Relaxed structures from a DFT study of Bi on Si's site at the perfect screw dislocation in Si (Fd-3m)

They can include metastable forms and reference structures, such as a clean host or a free molecule. Learned potentials proposed many of the starting structures, and made any amorphous part.

The defect in the dipole's cell (BiSi575, charge -1), relaxed in r2SCAN:
576
Lattice="20.3435 -18.8596 1.9249 19.8426 18.8596 -1.9245 0 0 15.3992" pbc="T T T"
Si 28.884 9.828 -0.936
Si 13.287 8.961 -0.696
Si 26.652 9.079 -0.722
Si 13.279 6.607 -0.628
Si 15.51 9.757 -0.557
Si 24.414 13.01 -0.573
Si 17.765 5.867 -0.464
Si 24.434 5.925 -0.523
Si 19.976 9.033 -0.496
Si 22.196 9.841 -0.533
Si 15.514 12.111 -0.529
Si 22.193 12.199 -0.488
Si 17.728 12.926 -0.454
Si 19.982 6.677 -0.45
Si 17.79 3.515 -0.32
Si 17.711 15.283 -0.327
Si 19.921 16.099 -0.3
Si 19.852 18.451 -0.053
Si 15.734 0.362 -0.027
Si 39.063 0.381 0
Si 13.568 -0.451 0.052
Si 5.594 0.444 0.081
Si 28.788 0.532 0.294
Si 24.648 -3.506 0.39
Si 13.502 -2.809 0.365
Si 5.484 2.788 0.36
Si 34.519 3.481 0.378
Si 26.87 -2.696 0.528
Si 32.304 2.641 0.583
Si 7.716 3.51 0.609
Si 11.303 -6.014 0.729
Si 11.315 -3.696 0.651
Si 7.708 5.885 0.702
Si 29.148 -6.669 0.828
Si 29.99 6.741 0.92
Si 9.924 6.652 1.047
Si 9.926 9.016 0.964
Si 30.004 9.084 0.966
Si 9.049 -6.675 1.054
Si 31.364 -5.9 1.17
Si 27.747 6.022 1.198
Si 12.162 9.759 1.183
Si 25.543 9.853 1.25
Si 31.361 -3.523 1.258
Si 12.202 2.679 1.35
Si 27.674 3.703 1.312
Si 14.409 5.841 1.343
Si 25.545 12.217 1.305
Si 6.764 -2.66 1.379
Si 16.635 6.632 1.436
Si 23.321 6.705 1.412
Si 16.633 8.985 1.381
Si 23.318 9.062 1.376
Si 18.851 9.798 1.427
Si 14.387 12.904 1.374
Si 4.548 -3.487 1.498
Si 33.595 -2.805 1.497
Si 14.422 3.484 1.492
Si 21.103 5.898 1.484
Si 18.846 12.153 1.464
Si 21.062 12.962 1.459
Si 10.283 -0.546 1.606
Si 18.912 2.731 1.639
Si 25.516 2.795 1.563
Si 21.122 3.542 1.619
Si 21.037 15.316 1.596
Si 33.475 -0.457 1.767
Si 25.496 0.433 1.845
Si 23.334 -0.387 1.919
Si 2.197 0.416 1.903
Si 12.402 0.356 1.886
Si 18.989 0.382 1.904
Si 35.698 0.359 1.888
Si 16.781 -0.432 1.956
Si 6.674 -0.336 2.029
Si 19.177 -16.127 2.192
Si 21.38 -15.306 2.208
Si 21.278 -3.543 2.207
Si 16.831 -2.784 2.188
Si 21.347 -12.951 2.337
Si 19.087 -6.701 2.341
Si 21.306 -5.897 2.348
Si 14.618 -3.584 2.296
Si 23.489 -2.729 2.251
Si 35.648 2.703 2.255
Si 4.363 3.577 2.288
Si 16.88 -12.217 2.383
Si 23.564 -12.146 2.41
Si 16.871 -9.859 2.433
Si 23.565 -9.789 2.44
Si 19.094 -9.057 2.385
Si 14.63 -5.937 2.429
Si 14.655 -13.019 2.481
Si 25.792 -6.629 2.508
Si 10.152 -2.767 2.519
Si 12.408 -9.076 2.64
Si 25.786 -8.984 2.574
Si 12.414 -6.729 2.642
Si 28.045 -3.495 2.572
Si 31.14 3.494 2.597
Si 28.03 -5.864 2.693
Si 8.813 2.869 2.655
Si 31.143 5.861 2.734
Si 28.799 0.56 2.814
Si 8.708 0.564 2.933
Si 28.878 9.862 2.937
Si 7.932 -5.858 3.045
Si 11.058 5.849 3.041
Si 32.512 -6.749 3.093
Si 28.891 2.868 3.104
Si 7.944 -3.491 3.159
Si 30.257 -2.773 3.208
Si 11.061 3.483 3.184
Si 13.283 6.632 3.226
Si 26.651 6.729 3.18
Si 13.279 8.993 3.158
Si 26.654 9.086 3.161
Si 24.431 5.934 3.34
Si 15.511 9.764 3.285
Si 22.192 9.835 3.314
Si 15.509 12.116 3.304
Si 24.41 13 3.267
Si 34.72 -3.598 3.418
Si 17.758 5.86 3.386
Si 19.976 6.671 3.397
Si 19.972 9.027 3.352
Si 22.19 12.191 3.359
Si 17.724 12.931 3.393
Si 36.931 -2.791 3.533
Si 3.4 -2.719 3.479
Si 15.561 2.696 3.475
Si 17.777 3.506 3.526
Si 24.424 3.58 3.482
Si 17.703 15.287 3.52
Si 22.224 2.762 3.575
Si 19.913 16.101 3.551
Si 26.767 -0.344 3.715
Si 3.243 -0.379 3.817
Si 36.876 -0.436 3.764
Si 15.605 0.355 3.831
Si 22.288 0.412 3.833
Si 32.505 0.358 3.822
Si 39.082 0.38 3.824
Si 19.836 18.45 3.817
Si 13.379 -0.457 3.934
Si 20.099 -0.407 3.859
Si 5.406 0.439 3.898
Si 22.5 -16.094 4.105
Si 18.026 -15.346 4.138
Si 17.949 -3.571 4.128
Si 20.161 -2.758 4.103
Si 30.389 -0.551 4.121
Si 24.637 -3.492 4.236
Si 13.489 -2.8 4.215
Si 5.475 2.797 4.21
Si 34.513 3.486 4.245
Si 18.003 -12.99 4.285
Si 24.686 -12.93 4.337
Si 20.224 -12.181 4.271
Si 20.218 -9.824 4.312
Si 15.752 -6.724 4.34
Si 22.437 -6.661 4.298
Si 17.971 -5.925 4.26
Si 15.753 -9.081 4.374
Si 22.441 -9.019 4.35
Si 24.66 -5.854 4.389
Si 26.857 -2.672 4.351
Si 32.292 2.675 4.413
Si 13.53 -12.235 4.452
Si 26.909 -12.15 4.506
Si 13.533 -9.882 4.515
Si 26.911 -9.795 4.515
Si 11.256 -3.518 4.467
Si 7.658 3.686 4.494
Si 11.262 -5.891 4.567
Si 7.669 6.004 4.567
Si 29.149 -6.687 4.682
Si 30.016 6.664 4.72
Si 29.14 -9.045 4.759
Si 9.93 9.023 4.815
Si 30.013 9.027 4.787
Si 9.042 -6.642 4.924
Si 9.921 6.665 4.893
Si 31.403 -6.025 5.005
Si 27.801 5.888 5.05
Si 31.419 -3.706 5.074
Si 27.802 3.511 5.147
Si 12.16 9.771 5.06
Si 25.524 9.879 5.101
Si 6.773 -2.691 5.2
Si 12.211 2.65 5.228
Si 14.408 5.83 5.19
Si 16.63 8.99 5.228
Si 23.309 9.067 5.23
Si 25.529 12.232 5.161
Si 14.397 12.878 5.223
Si 4.553 -3.502 5.336
Si 33.61 -2.828 5.35
Si 14.431 3.468 5.346
Si 21.093 5.902 5.335
Si 16.632 6.633 5.285
Si 23.309 6.711 5.266
Si 18.852 9.798 5.275
Si 18.848 12.155 5.31
Si 21.067 12.966 5.306
Si 25.571 2.784 5.392
Si 21.045 15.323 5.44
Si 8.689 0.535 5.454
Si 18.896 2.73 5.487
Si 21.102 3.547 5.47
Si 33.671 -0.47 5.65
Si 6.57 -0.369 5.734
Si 18.966 0.38 5.732
Si 25.686 0.439 5.66
Si 35.832 0.356 5.749
Si 16.776 -0.437 5.76
Si 23.462 -0.379 5.76
Si 2.198 0.413 5.8
Si 12.299 0.326 5.88
Si 19.161 -16.129 6.023
Si 21.373 -15.316 6.046
Si 16.823 -2.787 6.029
Si 14.612 -3.592 6.141
Si 21.287 -3.534 6.061
Si 23.504 -2.721 6.108
Si 35.673 2.696 6.097
Si 4.359 3.574 6.139
Si 21.35 -12.96 6.183
Si 16.878 -12.213 6.234
Si 19.095 -9.052 6.237
Si 19.091 -6.696 6.195
Si 21.311 -5.89 6.2
Si 14.656 -13.016 6.335
Si 23.569 -12.155 6.259
Si 16.873 -9.855 6.284
Si 23.563 -9.8 6.289
Si 14.628 -5.946 6.269
Si 25.791 -9.018 6.418
Si 12.404 -6.725 6.443
Si 25.786 -6.656 6.352
Si 28.01 -3.506 6.392
Si 8.82 2.756 6.363
Si 12.402 -9.083 6.458
Si 28.011 -5.873 6.536
Si 10.16 -2.875 6.513
Si 31.122 3.484 6.453
Si 30.365 -0.586 6.641
Si 31.132 5.856 6.586
Si 10.265 -0.57 6.786
Si 28.884 9.829 6.76
Si 7.911 -5.844 6.909
Si 30.26 -2.893 6.915
Si 11.041 5.845 6.884
Si 32.507 -6.736 6.99
Si 7.911 -3.484 7.042
Si 11.028 3.478 7.007
Si 26.65 6.728 6.973
Si 13.286 8.962 7.003
Si 26.653 9.077 6.977
Si 28.91 2.76 7.091
Si 13.278 6.607 7.072
Si 15.509 9.758 7.138
Si 24.411 13.012 7.129
Si 17.762 5.87 7.238
Si 24.435 5.926 7.176
Si 19.973 9.034 7.205
Si 22.193 9.844 7.168
Si 15.513 12.112 7.161
Si 22.189 12.201 7.213
Si 17.729 12.923 7.243
Si 34.734 -3.639 7.256
Si 3.417 -2.72 7.321
Si 15.576 2.703 7.335
Si 24.437 3.57 7.305
Si 19.98 6.679 7.252
Si 36.931 -2.8 7.39
Si 22.228 2.762 7.405
Si 17.785 3.517 7.383
Si 17.71 15.278 7.369
Si 19.919 16.097 7.396
Si 32.409 0.303 7.522
Si 22.288 0.409 7.636
Si 19.855 18.448 7.645
Si 3.371 -0.377 7.676
Si 20.081 -0.408 7.685
Si 26.668 -0.375 7.703
Si 36.885 -0.449 7.656
Si 15.733 0.362 7.673
Si 39.072 0.376 7.694
Si 13.567 -0.451 7.752
Si 5.594 0.444 7.78
Si 20.153 -2.757 7.949
Si 22.493 -16.093 7.956
Si 18.041 -15.343 7.983
Si 17.941 -3.567 7.975
Si 28.79 0.53 7.972
Si 18.009 -12.988 8.13
Si 20.227 -12.181 8.116
Si 22.436 -6.667 8.147
Si 17.963 -5.922 8.109
Si 24.642 -3.51 8.087
Si 13.501 -2.809 8.065
Si 5.483 2.788 8.059
Si 34.527 3.471 8.077
Si 24.687 -12.93 8.195
Si 20.219 -9.826 8.159
Si 15.748 -9.081 8.224
Si 22.441 -9.023 8.198
Si 15.743 -6.724 8.191
Si 24.659 -5.868 8.236
Si 26.863 -2.704 8.224
Si 32.316 2.623 8.208
Si 13.52 -12.226 8.3
Si 7.715 3.51 8.309
Si 26.902 -12.131 8.403
Si 13.519 -9.862 8.361
Si 26.908 -9.782 8.392
Si 11.303 -6.014 8.428
Si 11.315 -3.696 8.351
Si 7.708 5.884 8.402
Si 29.146 -6.677 8.527
Si 29.144 -9.039 8.611
Si 30.01 6.689 8.567
Si 30.014 9.045 8.636
Si 9.923 6.651 8.748
Si 9.925 9.015 8.664
Si 9.049 -6.675 8.754
Si 31.363 -5.912 8.869
Si 27.726 3.683 8.95
Si 27.762 6.005 8.885
Si 12.162 9.757 8.884
Si 25.544 9.851 8.948
Si 31.36 -3.539 8.958
Si 14.408 5.842 9.044
Si 25.544 12.216 9.005
Si 6.762 -2.656 9.082
Si 12.2 2.68 9.051
Si 16.633 6.637 9.137
Si 23.322 6.705 9.111
Si 16.629 8.992 9.082
Si 23.318 9.063 9.076
Si 18.849 9.799 9.128
Si 14.394 12.888 9.075
Si 4.545 -3.485 9.199
Si 33.616 -2.879 9.176
Si 25.548 2.792 9.234
Si 14.42 3.485 9.193
Si 21.104 5.899 9.184
Si 18.843 12.154 9.165
Si 21.059 12.964 9.16
Si 10.282 -0.545 9.307
Si 18.912 2.731 9.339
Si 21.123 3.543 9.319
Si 21.033 15.318 9.297
Si 33.532 -0.554 9.404
Si 25.504 0.433 9.54
Si 23.339 -0.387 9.617
Si 35.722 0.341 9.582
Si 2.199 0.415 9.602
Si 12.402 0.356 9.586
Si 18.988 0.381 9.605
Si 16.781 -0.433 9.656
Si 6.671 -0.334 9.731
Si 19.175 -16.131 9.866
Si 21.378 -15.307 9.894
Si 21.278 -3.544 9.907
Si 16.831 -2.785 9.888
Si 23.489 -2.729 9.949
Si 35.699 2.692 9.919
Si 21.345 -12.953 10.034
Si 19.086 -6.702 10.041
Si 21.306 -5.897 10.048
Si 14.618 -3.587 9.995
Si 4.359 3.576 9.985
Si 16.879 -12.221 10.079
Si 23.563 -12.15 10.108
Si 16.871 -9.862 10.131
Si 23.562 -9.793 10.139
Si 19.094 -9.058 10.084
Si 14.629 -5.941 10.127
Si 14.656 -13.026 10.17
Si 25.787 -6.637 10.207
Si 10.151 -2.767 10.219
Si 31.08 3.525 10.153
Si 12.409 -9.084 10.333
Si 25.782 -8.99 10.273
Si 12.414 -6.736 10.339
Si 28.03 -3.514 10.263
Si 28.023 -5.877 10.391
Si 8.811 2.869 10.356
Si 31.145 5.87 10.42
Si 28.816 0.556 10.488
Si 8.706 0.564 10.634
Si 28.887 9.84 10.615
Si 7.931 -5.859 10.743
Si 11.058 5.849 10.742
Si 32.513 -6.752 10.796
Si 28.882 2.864 10.786
Si 7.943 -3.491 10.859
Si 30.239 -2.807 10.906
Si 11.059 3.483 10.885
Si 13.283 6.632 10.928
Si 26.661 6.717 10.869
Si 13.279 8.994 10.86
Si 26.66 9.075 10.854
Si 24.438 5.93 11.035
Si 15.509 9.768 10.991
Si 22.193 9.835 11.014
Si 15.507 12.121 11.017
Si 24.409 13 10.966
Si 34.733 -3.623 11.12
Si 17.758 5.862 11.085
Si 19.977 6.672 11.097
Si 19.972 9.028 11.052
Si 22.189 12.192 11.059
Si 17.723 12.932 11.097
Si 36.937 -2.799 11.233
Si 3.397 -2.718 11.179
Si 15.561 2.696 11.175
Si 17.778 3.507 11.226
Si 24.449 3.575 11.163
Si 17.702 15.288 11.226
Si 22.241 2.763 11.266
Si 19.911 16.103 11.254
Si 26.78 -0.341 11.409
Si 32.553 0.06 11.444
Si 3.24 -0.378 11.519
Si 36.885 -0.445 11.465
Si 15.605 0.354 11.53
Si 22.294 0.412 11.531
Si 39.089 0.377 11.523
Si 19.834 18.452 11.523
Si 13.379 -0.458 11.633
Si 20.103 -0.406 11.558
Si 5.404 0.441 11.6
Si 22.494 -16.095 11.799
Si 18.061 -15.348 11.823
Si 17.951 -3.57 11.828
Si 20.163 -2.757 11.803
Si 30.366 -0.597 11.805
Si 24.639 -3.49 11.934
Si 13.488 -2.802 11.913
Si 5.469 2.798 11.911
Si 34.74 3.564 11.918
Si 18.005 -12.989 11.982
Si 24.684 -12.931 12.036
Si 20.225 -12.181 11.97
Si 20.22 -9.823 12.011
Si 22.443 -9.019 12.05
Si 15.753 -6.725 12.039
Si 22.439 -6.66 11.997
Si 17.972 -5.924 11.96
Si 26.86 -2.671 12.046
Si 13.536 -12.237 12.141
Si 15.755 -9.081 12.073
Si 24.662 -5.852 12.089
Si 26.907 -12.151 12.206
Si 13.534 -9.883 12.213
Si 26.91 -9.796 12.215
Si 11.256 -3.522 12.165
Si 7.654 3.686 12.195
Si 11.262 -5.896 12.264
Bi 32.283 2.611 12.269
Si 7.668 6.004 12.268
Si 29.149 -6.688 12.382
Si 30.011 6.667 12.415
Si 29.139 -9.046 12.46
Si 9.929 9.024 12.516
Si 30.012 9.029 12.482
Si 9.046 -6.659 12.611
Si 9.92 6.666 12.593
Si 31.403 -6.028 12.708
Si 31.425 -3.709 12.779
Si 27.806 3.515 12.845
Si 27.799 5.889 12.752
Si 12.16 9.772 12.762
Si 25.53 9.873 12.795
Si 6.772 -2.691 12.899
Si 12.211 2.649 12.928
Si 14.408 5.829 12.89
Si 16.631 8.99 12.931
Si 23.313 9.064 12.926
Si 25.531 12.227 12.857
Si 14.396 12.885 12.943
Si 4.552 -3.503 13.036
Si 14.431 3.468 13.046
Si 21.097 5.901 13.032
Si 16.633 6.633 12.986
Si 23.314 6.707 12.961
Si 18.852 9.799 12.976
Si 18.849 12.156 13.012
Si 21.068 12.967 13.007
Si 33.629 -2.87 13.062
Si 25.576 2.785 13.089
Si 21.045 15.324 13.142
Si 8.688 0.534 13.154
Si 18.904 2.73 13.183
Si 21.113 3.547 13.164
Si 33.692 -0.529 13.372
Si 6.569 -0.369 13.434
Si 18.968 0.38 13.429
Si 25.695 0.44 13.357
Si 35.833 0.356 13.44
Si 16.778 -0.437 13.459
Si 23.468 -0.376 13.458
Si 2.196 0.414 13.503
Si 12.299 0.325 13.579
Si 19.17 -16.133 13.723
Si 21.378 -15.316 13.746
Si 16.824 -2.786 13.728
Si 14.612 -3.593 13.839
Si 21.292 -3.529 13.761
Si 23.51 -2.718 13.808
Si 35.716 2.698 13.824
Si 4.356 3.576 13.842
Si 21.35 -12.959 13.883
Si 16.898 -12.189 13.935
Si 19.105 -9.041 13.936
Si 19.096 -6.688 13.894
Si 21.316 -5.884 13.9
Si 14.676 -12.972 14.033
Si 23.569 -12.154 13.959
Si 16.885 -9.836 13.985
Si 23.564 -9.798 13.989
Si 14.628 -5.946 13.968
Si 25.792 -9.015 14.117
Si 12.404 -6.726 14.142
Si 25.789 -6.652 14.052
Si 28.016 -3.496 14.09
Si 8.819 2.756 14.062
Si 12.402 -9.084 14.156
Si 28.014 -5.865 14.235
Si 10.161 -2.878 14.21
Si 30.366 -0.562 14.335
Si 31.106 5.983 14.341
Si 10.265 -0.572 14.484
Si 30.938 3.674 14.478
Si 7.915 -5.855 14.601
Si 30.267 -2.873 14.612
Si 11.041 5.844 14.584
Si 32.508 -6.734 14.694
Si 7.913 -3.491 14.736
Si 11.027 3.477 14.706
Si 26.647 6.73 14.675
Si 28.803 2.783 14.863
Si 34.733 -3.628 14.993
Si 3.418 -2.72 15.021
Si 15.579 2.703 15.033
Si 24.441 3.57 15.007
Si 36.931 -2.792 15.097
Si 22.232 2.762 15.105
Si 32.411 0.334 15.203
Si 22.29 0.409 15.334
Si 3.371 -0.376 15.377
Si 20.082 -0.406 15.384
Si 26.667 -0.369 15.408
Si 36.871 -0.438 15.363
Si 20.155 -2.756 15.649
Si 22.489 -16.092 15.662
Si 18.073 -15.341 15.698
Si 17.943 -3.564 15.675
Si 18.012 -12.985 15.835
Si 20.23 -12.179 15.818
Si 22.439 -6.663 15.847
Si 17.966 -5.919 15.809
Si 24.687 -12.928 15.896
Si 20.223 -9.823 15.86
Si 15.751 -9.073 15.926
Si 22.444 -9.02 15.899
Si 15.745 -6.718 15.891
Si 24.662 -5.864 15.936
Si 13.526 -12.21 16.013
Si 26.903 -12.129 16.103
Si 13.52 -9.848 16.064
Si 26.909 -9.778 16.092
Si 29.145 -9.034 16.311
